DFT results

PET-OMat-S+D3(BJ) (machine-learned potential) predicts that a sheet of Sb4Ga2Se6Te3 (+4% biaxial strain in its plane) has a mean in-plane stress, positive in tension of 2.084 N/m.